Calculated properties

Q: What does GGA-PBEsol give for HfWN2 (P-6)?
A: The density of states within about 0.4 eV of the Fermi level is 0.159 states/eV per atom.

Task: estimate the HSE result for SnGeSi6 (R3m) (under 3 GPa).
Answer: calculated band gap 0.8 eV